orthorhombic HfPtSi (Pnma), substitutional Ge impurity at the Si site (Ge<sub>Si</sub>), site fraction 1/8 by optB88-vdW -> calculated energy separation between the highest filled and lowest empty states 0.000 eV